[HISS+SOC] Ti2NiHfSi4 in Pm, No. 6: computed band gap = 0.00 eV
[DFT (PBEsol)] NbTaCN in P63mc, No. 186: elastic constant C33 = 613.8 GPa, elastic constant C44 = 175.7 GPa, Poisson's ratio (Hill average) = 0.257, longitudinal speed of sound in a polycrystal = 7.053 km/s, transverse speed of sound in a polycrystal = 4.036 km/s, elastic Debye temperature = 600.9 K
[hybrid DFT (HSE06)] Pt2YLa in Amm2, No. 38 (remark: doubtful: it includes the strain energy of another functional's geometry): formation energy = -1.33 eV per atom
[DFT (r2SCAN)] W2VCN2 in C2, No. 5, at 5 GPa: volume = 9.6 Å³ per atom
[DFT (r2SCAN)] In2Ba3As3P in C2, No. 5, at 1 GPa (remark: without LO-TO splitting): highest zone-center phonon = 304 cm⁻¹
[DFT (PBEsol)] Ge2STe in R-3m, No. 166 (remark: without LO-TO splitting): highest zone-center phonon = 234 cm⁻¹
[BEEF-vdW] K3Rb3OSe2 in Fmm2, No. 42: hole mass (harmonic mean over directions) = 0.825 m_e
[HSE06+D3(BJ)] SnHfS2Te2 in P3m1, No. 156, ε_[11-20] = +2%, uniaxial: density of states within about 0.2 eV of the Fermi level = 0.101 states/eV per atom, energy relative to the unstrained cell = 1.966 meV/atom, uniaxial stress, positive in tension = 1.475 GPa
[MS0] InAgBr2I2 in P1, No. 1: volume = 40.7 Å³ per atom
[DFT (PBEsol)] HgGa4P4S in R3m (remark: without LO-TO splitting): highest zone-center phonon = 379 cm⁻¹
[hybrid DFT (HSE06)] GaAuNi2 in P4/mmm, No. 123, ε_biax = +2.4% in the (001) plane: volume = 13.2 Å³ per atom
[DFT-LDA] InZn2N in R-3m, No. 166: density of states within about 0.2 eV of the Fermi level = 0.263 states/eV per atom, mean Fermi velocity = 5.910 10⁵ m/s
[DFT (PBEsol)] FeNaO6Br in P312, No. 149, lattice parameters set to NaFeO6I values (remark: without LO-TO splitting): highest zone-center phonon = 665 cm⁻¹
[rVV10] TiZrHfTe6 in P3m1, No. 156: density of states within about 0.2 eV of the Fermi level = 0.414 states/eV per atom, shear modulus (Hill average) = 19.46 GPa, Young's modulus (Hill average) = 48.30 GPa, elastic constant C11 = 71.52 GPa, elastic constant C12 = 16.63 GPa, elastic constant C13 = 16.30 GPa
[HSEsol] AlB2P2As in I-4m2, No. 119, ε_biax = +1% in the (001) plane: computed band gap = 1.30 eV
[DFT (PBEsol)] GaBa2SbO6 in Fm-3m, No. 225: formation energy = -2.32 eV per atom
[SevenNet-0 (machine-learned potential)] Ni2W in Immm, No. 71, ε_biax = -1% in the (001) plane: volume = 12.4 Å³ per atom
[rVV10] Pt2TaSe5Te in Cm, No. 8: bulk modulus = 44 GPa
[DFT (PBEsol)] Ru2CaSb2 in I4/mmm, No. 139: formation energy = -0.36 eV per atom
[SevenNet-l3i5 (machine-learned potential)] SnZn6O8 in Fm-3m, No. 225: lowest optical phonon at the zone centre (negative if imaginary) = 31.09 cm⁻¹
[WC] VRb2F4 in I4/mmm, No. 139, ε_biax = -0.5% in the (001) plane: magnetic moment = 0.00 μB per atom
[DFT (r2SCAN)] BaSrSe2O6 in R-3, +1.5% uniaxial strain along [1-100]: static dielectric constant = 10.5
[PET-OMAD-S (machine-learned potential)] AuCaSrSb in F-43m, No. 216: lowest optical phonon at the zone centre (negative if imaginary) = 44.69 cm⁻¹
[hybrid DFT (HSE06)] HgTe in P3221, +2% biaxial strain in the (11-20) plane: lowest optical phonon at the zone centre (negative if imaginary) = 16.65 cm⁻¹